{"compound": "Ra2 Si1(311)", "space_group": "#225", "system": "film thickness 9.7 Å", "method": "HLE17", "work function Φ [eV]": 2.07}
{"compound": "MoIr2", "space_group": "Pnma", "system": "(100) surface, 7.1 Å film", "method": "r2SCAN", "work function Φ [eV]": 4.97}